With HSE06, we obtain for PdCs8I6 (I4/mmm) a computed Eg^dir of 1.91 eV and a computed band gap with SOC of 1.84 eV.